DFT results

Crystal, Symmetry, Case, Method, Work function [eV]
LaTa2Fe3, P4/mmm, "(110) surface, 8.6 Å film", PBEsol, 3.6
Ru3RhPt2(11-20), "P3m1, no. 156", thickness t = 8.1 Å, HSE06, 4.8
LaYNiCu, Amm2, "(010) surface, 11.3 Å film", PBEsol, 3.2
Sc2Rh4ZnSn, R-3m, "(10-10) surface, 5.1 Å film", vdW-DF, 3.5
Ta5Ru(110), "P4/mmm, no. 123", thickness t = 6.8 Å, r²SCAN, 4.7
PdAu2Al6(100), "Immm, no. 71", thickness t = 4.2 Å, r²SCAN, 4.7
CaNbO3(100), "Pnma, no. 62", thickness t = 11.3 Å, MS-PBEl, 2.7
InSn3(11-20), "P-6m2, no. 187", thickness t = 4.9 Å, PBEsol, 4.2